First-principles data

1. B20 AlPt(100) surface [P213], sites: 1: RPA, on RPBE's structures RPA adsorption energy of H -0.15 eV
2. BaCu2Ge [Pmmn]: r²SCAN total magnetic moment per atom 0.00 Bohr magnetons per atom
3. Ge2Mn2Y(103) surface [I4/mmm], ISPIN = 1: r²SCAN work function Φ 4.11 eV
4. BaYCl5 [C2/c]: DD-r2SCANH with spin-orbit coupling DD-r2SCANH minimum direct gap minus fundamental gap 0.08 eV
5. In2PbY [P4/mmm]: r²SCAN atomic volume 26.0 Å^3/atom
6. O48Sn16Sr15Zn [I-42m]: HSE06 atomic volume 13.1 Å^3/atom
7. Cu2ZnSnTe3Se [Cm], (010) surface: the study of adsorption in HSE06+D4 (starting from r2SCAN's structures) HSE06+D4 adsorption energy of oxygen 1.68 eV, HSE06+D4 adsorption energy of sulfur 0.23 eV, oxygen adsorption energy minus sulfur adsorption energy using HSE06 with the D4 dispersion correction 1.444 eV
8. Ag2AlZn2(112) surface [C2/c]: r²SCAN r2SCAN-calculated energy of nondissociative adsorption of CO2 -0.10 eV
9. Ba2CuO4Sc [P4/mmm]: r2SCAN+U+rVV10 modulus of elasticity in shear 38 GPa, elastic modulus 100 GPa
10. Fe3Ta4 [P6/mmm]: r²SCAN B0 199 GPa
11. Mn2V3O8 [Pca21]: r2SCAN+U total magnetic moment per atom 1.00 Bohr magnetons per atom
12. Li3Ca2 [Fdd2]: r²SCAN B0 16 GPa
13. NaSbSr [Pnma]: r²SCAN B0 30 GPa
14. rock salt NZr [Fm-3m]: RPA on RPBE's orbitals, for r2SCAN+rVV10's lowest face RPA surface energy 1.89 J/m2
15. LuNi5 [P6/mmm]: r²SCAN modulus of elasticity in shear 84 GPa, elastic modulus 217 GPa
16. Ag8Ge4Hg3RhS8Te8 [P1]: r²SCAN B0 47 GPa